Crystal	Space group	Functional	Formation energy [eV per atom]
Tl2In2Se3	P-62m	HSE06+D3	-0.5